r2SCAN+rVV10 gives the reaction PH2* + H* → PH* + H2(g) (elimination from an adsorbed fragment; the group's H leaves with the other site's H) at two neighbouring rebonded atoms at a step's foot (Si-PH2 and Si-H) on otherwise H-terminated Si(001)-(2×1) with rebonded SB steps (4.73 nm² simulation cell) (remark: not checked against measurements) a ΔE_rxn (separated products, best site found) of 1.46 eV. r2SCAN+rVV10//rev-vdW-DF2 gives the loss of one O atom from adsorbed CH3C(O)CHC(CH2)O to the Al/Co-terminated CoAl(110) surface, leaving CH3CCHC(CH2)O* and O* (remark: not checked against measurements; the slab's lower magnetic state isn't used) a surface reaction energy ΔE, each adsorbate in its own cell of -0.47 eV. optB88-vdW//rev-vdW-DF2 gives the reaction Al(C2H5)* → Al* + C2H5* on Al-terminated RuAl(100) (remark: this method puts whole depositions too far uphill) a surface reaction energy ΔE, each adsorbate in its own cell of -0.30 eV. RPBE//rev-vdW-DF2 gives the elementary step CH3CH(CH3)NCHCNC(CH3)CH3* + O* → CH3CH(CH3)NCHCNC(CH2)CH3* + OH* on Ni(111) (remark: not checked against measurements) a surface reaction energy ΔE, each adsorbate in its own cell of 0.77 eV.